We ran DFT-r2SCAN on the (100) surface of CoAsS (P213) (no spin) and found that its surface energy σ is 1.17 J m⁻².
We ran DFT-r2SCAN on Fe1 Mo1 Ta4 (001) (P4/mmm, tetragonal) and found that its vacuum work function is 4.27 eV.
When As2 Ba1 Mg1 Pb1 (R-3m, rhombohedral) is calculated with rev-vdW-DF2, the magnetic moment is 0.00 μB/atom.
When C3 Ge1 Mo2 Ti2 (0001) (P63/mmc, hexagonal) is calculated with DFT-r2SCAN, the surface energy σ is 1.80 J m⁻².